Simulation summary

* α-cristobalite SiO₂(101) surface with 4.9 single silanol groups/nm², reaction O-H* + SnI4 → O-SnI3* + HI (first ligand exchange), cell area 1.63 nm²: HSE06-D3(BJ)//r2SCAN+rVV10 (remark: r2SCAN+rVV10 missed its lab check on barriers) activation barrier (from the adsorbed state) 1.26 eV, transition-state energy (relative to the separated reactants) 0.29 eV, reverse barrier (from the adsorbed products) 0.43 eV, overall barrier (largest rise from any state to a later one, desorption included) 1.29 eV
* (10-10)-oriented β-Si₃N₄ with 4.5 NH₂ and 4.5 NH surface species per nm², band of the symmetric N-H stretch of hydrogen-bonded NH2 bonded to Si (one mode per cell) at the reacting site after the step N-H* + HfCl4 → N-HfCl3* + HCl, 1.3 nm² surface cell: rev-vdW-DF2 (remark: the product may have lower forms) mean length of the stretching bonds 1.025 Å
* a-GaZnO (Ga:Zn = 5:1), Ga atom (bonded to 4 O and 1 H; to 4 O without the defect; 2.08 Å from the defect) at an O vacancy holding one H (charge -1; as H on metal; the missing O was bonded to 2 Ga and 2 Zn; nearest metals Zn at 1.6 Å, Ga at 1.8 Å, Ga at 2.1 Å, Zn at 2.2 Å and Ga at 3.2 Å): DFT-r2SCAN (remark: such values missed their lab check; a learned potential made the glass; metals trap two of the electrons) quadrupole coupling C_Q of ⁷¹Ga 14.7 MHz, field-gradient asymmetry η 0.64
* the reaction TiBr4* + H* → TiBr3* + HBr* on Si/Ti-terminated C54-TiSi2(131) (axes a < b < c): optB88-vdW//rev-vdW-DF2 (remark: this method puts whole depositions too far uphill) reaction energy (each species adsorbed separately) 0.74 eV
* wurtzite AlN (#186), Sc_Al-Vac_N pair, charge -1, spin 1, about Cs symmetry, nucleus: N with 4 Al at 1.90 to 1.93 Å, 2.95 Å from the atom with the most spin: DFT-HSE06 principal ¹⁴N hyperfine value (smallest in size) 11.1 MHz, principal ¹⁴N hyperfine value (middle in size) 11.4 MHz, principal ¹⁴N hyperfine value (largest in size) 14.5 MHz, core-polarization part of the isotropic ¹⁴N hyperfine coupling -0.96 MHz
* bare Co(0001), B atom (in B2H5; bonded to 4 H and B) of the adsorbed product of the step B2H6 → H* + B2H5* (B2H6 dissociates at its B-H bond), coverage 1.19 per nm²: RPBE ΔSCF on r2SCAN+rVV10 geometries (remark: not checked against measurements; the product may have lower forms) core-level B 1s binding-energy shift (relative to B bonded to 4 H and B in gaseous B2H6, after adding the adsorbate-free surface's work function) -3.39 eV
* single Sb adatom at a close-packed step of Ni(100): RPBE distance to the nearest Ni atom (at the step's foot) 2.60 Å, Bader charge (at the step's foot) 0.17 e, magnitude of its Hirshfeld spin moment (at the step's foot) 0.02 μB
* a-InGaZnO₄ surface at a coverage of 6.9 OH/nm², band of the O-H stretch of weakly hydrogen-bonded OH bonded to Ga (one mode per cell) at the reacting site before the step O-H* + Si(OEt)4 → O-Si(OEt)3* + EtOH, 1.2 nm² surface cell: rev-vdW-DF2 (remark: one small patch, and a learned potential made the glass) mean length of the stretching bonds 0.974 Å
* polar orthorhombic (Pca21) ZrO2 with Ta on 6.25% of the cation sites and N on 3.12% of the anion sites, stress-free, one quasi-random Zr30Ta2O62N2 cell, lowest unconstrained path found for polarization reversal in 32 formula units: DFT-PBEsol (remark: not checked against measurements) switching barrier 41.8 meV per formula unit
* a-InZnO (In:Zn = 5:1), O atom (neighbours In at 2.05 Å (which has 4 O), In at 2.15 Å (5 O), In at 2.25 Å (5 O), In at 2.38 Å (6 O); 2.63 Å from the defect) at an O vacancy (charge +2; the missing O was bonded to 2 In and 2 Zn; nearest metals Zn at 2.3 Å, In at 2.4 Å, In at 2.4 Å, Zn at 2.7 Å and In at 3.8 Å): HSE06 ΔSCF on r2SCAN geometries (remark: not checked against measurements; a learned potential made the glass; without the cell's charged background, about 0.2 eV higher per unit of positive charge) core-level O 1s binding-energy shift (relative to its element's mean in the defect-free film) 0.74 eV
* MgZnO2 (Pmc21), interstitial Pd, an ordered alloy: DD-RSH-CAM (remark: a lower state may be missing; this method missed its lab check on levels) zero phonon line (electron capture at charge +2) 3.05 eV, relaxation energy (electron capture at charge +2) 1.87 eV, emission peak if radiative (electron capture at charge +2) 1.18 eV, emission width at 300 K (electron capture at charge +2) 0.84 eV
* heavily Tl-doped Si₃Ge (P-4m2) with 6.25% substitution on the Ge sublattice (7.5×10²⁰ cm⁻³), ordered alloy, neutral dopants in a periodic supercell, undoped r2SCAN lattice parameters, without SOC: TASK on r2SCAN geometries (remark: the same calculation in HSE06 missed its lab check) calculated change in the band gap on doping (between the host-like band edges) -0.172 eV
* periclase (MgO), Al_Mg-Hᵢ pair, charge +1, spin 1/2, about Cs symmetry, nucleus: Mg with 1 H at 1.84 Å and 6 O at 2.03 to 2.43 Å, 1.84 Å from the atom with the most spin: PBEsol on HSE06 geometries (remark: this charge is never the stable one) quadrupole coupling eQVzz/h of ²⁵Mg 3.60 MHz, net spin on the atom (in its Voronoi cell) 0.005 electrons
* zinc-blende GaAs, O_As-Te_As pair, charge state +1, total spin 1/2, approximate point group C1: DFT-HSE06 (remark: this charge is never the stable one) net spin on all the As atoms 0.30 electrons, net spin on all the Ga atoms 0.60 electrons, net spin on all the O atoms 0.09 electrons, net spin on all the Te atoms 0.01 electrons
* O-transfer step from adsorbed HCO to the Ir(100) surface, HCO* → CH* + O*: r2SCAN+rVV10//rev-vdW-DF2 (remark: not checked against measurements) reaction energy (each species adsorbed separately) -0.32 eV
* monoclinic ZrO2 (P21/c), Hf on Zr's site next to Mg on Zr's site, charge 0, atom: O with 1 O at 1.49 Å, 1 Mg at 2.06 Å and 1 Zr at 2.22 Å, 2.1 Å from the defect: PBEsol ΔSCF on r2SCAN geometries (remark: such values missed their lab check) core-level O 1s binding-energy shift (relative to the same site in the perfect crystal) 2.01 eV, core-level O 1s binding-energy shift (relative to the mean over O's sites in the perfect crystal) 1.79 eV
* La at the coincidence-site interface joining Mo(001) to TiN(001), most stable solute position, Γ = 1/0.79 atoms/nm², 8:9 interface supercell, twisted by 45°, TiN lattice strained -0.7% and -0.7%: DFT-r2SCAN (remark: an idealized interface, with no sites tried inside the TiN) shortest La-N distance from the solute 2.53 Å, shortest La-Mo distance from the solute 2.87 Å, shortest La-Ti distance from the solute 3.26 Å, Bader charge of the La solute 0.98 e, Hirshfeld magnetic moment of the La solute 0.00 μB, Voronoi volume of the La solute 19.5 Å³
* the reaction SiCl2F* → SiClF* + Cl* on Mo/Si-terminated tetragonal MoSi2(110): rev-vdW-DF2 (remark: this method missed its lab check) activation barrier from the adsorbed reactant 0.07 eV
* substoichiometric polar Pca2_1 HfO₂ with uncompensated oxygen vacancies occupying 1.56% of the O sublattice, (001) film strained 0% biaxially, Hf₃₂O₆₃ model cell, O migrating across the cation planes during uniform switching via Pbcm: DFT-r2SCAN (remark: not checked against measurements) switching barrier 176.1 meV per formula unit, energy of the reversed state relative to the start, with the dopants left in place 0.0 meV per formula unit, spontaneous polarization (half the charge switched along c) 68.8 μC/cm²
* gas-phase abstraction Cu(P(CH3)3)(acac) + H → Cu(P(CH2)(CH3)2)(acac) + H2, acac: acetylacetonate: PBE0-D3(BJ)//ωB97X-D3(BJ) (remark: the same calculation in ωB97M-V missed its lab check on activation energies) activation enthalpy at 298 K (from separated reactants, doublet path) 19.6 kJ/mol
* a-GaZnO (Ga:Zn = 2:1), Zn atom (bonded to 4 O; 3.54 Å from the defect) at an O vacancy (charge 0; the missing O was bonded to 2 Ga and 1 Zn; nearest metals Ga at 1.6 Å, Zn at 1.8 Å, Ga at 2.3 Å, Ga at 2.5 Å and Zn at 3.4 Å): HSE06 on r2SCAN geometries (remark: such values missed their lab check; a learned potential made the glass) quadrupole coupling C_Q of ⁶⁷Zn 11.8 MHz
* wurtzite GaN (P63mc), Re on Ga's site, charge +2, spin 1, about C3v symmetry, nucleus: N with 4 Ga at 1.93 to 1.96 Å, 4.95 Å from the atom with the most spin, mean of 3 alike: r2SCAN on HSE06 geometries quadrupole coupling eQVzz/h of ¹⁴N 0.34 MHz, net spin on the atom (in its Voronoi cell) 0.005 electrons
* Na₂Si₂O₅ glass, reaction Na-O + H2 → Na-H + H-O of one molecule with one Na-O bond, one representative 2.23 Å Na–O bond, attacked Na bonded to 5 O, leaving O bonded to 1 Si and 3 Na at 97°, 97° and 134° to the bond, product state: r2SCAN+rVV10 (remark: a learned potential made the glass; other bonds change too; the attacked bond doesn't fully break) distance from the attacked Na to the leaving O 2.43 Å, distance from the attacked Na to the molecule's attacking H 2.18 Å, distance from the molecule's attacking H to the transferred H 3.80 Å, distance from the leaving O to the transferred H 1.01 Å
* 4H-SiC (#186), Al_Si-Oᵢ pair, lowest-energy configuration for each charge state: DFT-HSE06 (remark: not checked against measurements) relaxation volume (charge +1, Fermi level at the valence band top) 12.6 Å³, relaxation volume (charge +1, Fermi level at the conduction band bottom) 12.9 Å³, slope of the formation energy with tensile biaxial strain in the (001) plane (charge +1, Fermi level at the valence band top) -319 meV/%, slope of the formation energy with tensile strain under uniaxial stress along [100] (charge +1, Fermi level at the valence band top, minimum over orientations) -144 meV/%, slope of the formation energy with tensile strain under uniaxial stress along [100] (charge +1, Fermi level at the valence band top, maximum over orientations) -91 meV/%
* Cl–H bond cleavage in HCl* on Si-terminated CoSi₂(111) precovered to 5.4 N per nm², supercell area of 1.12 nm²: r2SCAN+rVV10//rev-vdW-DF2 (remark: the same calculation in rev-vdW-DF2 missed its lab check on clean surfaces' barriers; the surface itself rearranges; counts from the reactant's rearranged layer; may include a further rebuilding of the surface; the layer is metastable) energy of the transition state relative to the gas-phase reactant -0.06 eV, energy of the transition state less that on the clean surface, both relative to the gas -0.06 eV
* W(110) slab, initially bare, with N surface coverage of 7.1 atoms per square nanometre, reaction NH3(g) → N(surface) + 3/2 H2(g), 0.85 nm² supercell: r2SCAN+rVV10 (remark: this method missed its lab check) mean reaction energy (from zero up to this coverage) -1.03 eV
* Re at the coincidence interface of Cu(111) with Ru(0001), substituting on the most open Cu site, one solute atom per 0.72 nm², matched at 13:12 surface cells, rotated by 16.1°, Ru strained by -2.7% and -2.7%: DFT-r2SCAN (remark: not checked against measurements; an idealized interface, with no sites tried inside the Ru) segregation energy from a substitutional site in bulk Cu (negative if bound) -0.89 eV
* Al2O3, recoiling Al atom, corundum structure, bonded to 6 O, 190-atom cell at 0 K, kicked about 3° off [000-1], 61° from pointing at a bonded neighbour, on a line that passes 0.2 Å from the Al atom 3.8 Å ahead, one trajectory after a recoil of 15.7 eV: r2SCAN molecular dynamics potential energy over the perfect crystal's (at 3.19 fs) 0.91 eV, potential energy over the perfect crystal's (at 5.31 fs) 1.99 eV, potential energy over the perfect crystal's (at 7.48 fs) 2.92 eV, potential energy over the perfect crystal's (at 10.9 fs) 3.56 eV, potential energy over the perfect crystal's (at 15.78 fs) 3.82 eV, potential energy over the perfect crystal's (at 23.73 fs) 7.34 eV
* a-InGaO (In:Ga = 2:1), O atom (bonded to 3 In and 1 Ga; 3.40 Å from the defect) at interstitial H (charge +1; as a hydroxyl; nearest metals Ga at 2.4 Å, In at 2.6 Å, Ga at 2.9 Å, In at 2.9 Å and In at 3.1 Å): LAK on r2SCAN geometries (remark: such values missed their lab check; a learned potential made the glass) quadrupole coupling C_Q of ¹⁷O -0.73 MHz
* In on Si's site near the interface of pseudomorphic Si0.75Ge0.25 on Si(001), 2.0 Å into the Si from interface 1, at a site bonded to 4 Si, Fermi level at the VBM of Si0.75Ge0.25, against tetragonal In and Si: DFT-r2SCAN (remark: one site in one model; not checked against measurements) formation energy (charge -1) 1.37 eV
* short-circuited Ru(0001)/Hf₀.₅Zr₀.₅O₂(111)/Ru(0001) capacitor with a polar Pca2_1 film, 6 cation planes thick, ordered alloy, hcp Ru strained to fit the film, abrupt single-domain model, polarization counted from cubic fluorite, with Zr in place of all the outermost cations at its top interface: PBEsol with a finer k-mesh on r2SCAN+rVV10 geometries (remark: not checked against measurements) energy difference between the polarities (polarized up minus down) -0.03 J/m²
* freestanding rutile-type GeO₂ (P42/mnm) nanosheet with (110) faces and a thickness of 4 cation layers, 1 O per face swapped for 2 F each, both faces, 2×1 cell of area 36 Å²: r2SCAN+rVV10 (remark: the same calculation in HSE06 missed its lab check; the k-mesh can miss a band edge) ionisation energy (from the bulk band edge, mean of both faces) 9.12 eV